DFT results

dissociative ionization of gaseous In(SH) to In + SH⁺ + 2 e⁻ by electron impact was studied in r²SCAN-D4//ωB97X-D3(BJ) (remark: not checked against measurements), where its thermochemical threshold energy at 0 K equals 13.57 eV.

the gas-phase dissociative ionization e⁻ + Se(NH2)(NEtMe) → Se(NEtMe) + NH2⁺ + 2 e⁻ was studied in r²SCAN-D4//ωB97X-D3(BJ) (remark: not checked against measurements), where its thermochemical threshold energy at 0 K equals 13.07 eV.

the gas-phase DEA reaction RhCl(PF3) + e⁻ → Rh(PF3) + Cl⁻ was studied in B2GP-PLYP-D3(BJ)//ωB97X-D3(BJ) (remark: not checked against measurements; a ground state's spin is unsure), where its thermochemical threshold energy at 0 K equals -0.50 eV.

Within B2GP-PLYP-D3(BJ)//ωB97X-D3(BJ), the gas-phase ion-pair formation e⁻ + Si(OMe)3 → Si(OMe)2⁺ + OCH3⁻ + e⁻ (remark: not checked against measurements) is found to have a thermochemical threshold energy at 0 K of 9.77 eV.